DFT results

formula, symmetry, theory, n_o(589 nm), refractive index at 589 nm for light polarized along c
NaRaRhF6, P312, r2SCAN shifted to the HSE06 gap, 1.52, 1.53